Calculations on the etch step (*O)(*Si)(*SiF)SiF + HF(g) → (*Si)(*SiF)SiF2···*OH (HF adding across the Si-O back bond; O inserted in one of its back bonds) on F-terminated Si(100)-(2×1) (one F per dimer atom) (1.18 nm² cell) with HSE06-D3(BJ)//r2SCAN+rVV10 (remark: not checked against measurements) yield an adsorption energy before reaction (negative if bound) of -0.34 eV, a reaction energy (from the separated reactants to the product) of 0.42 eV and a reaction energy (from the separated reactants to the product, at the best site found) of 0.14 eV.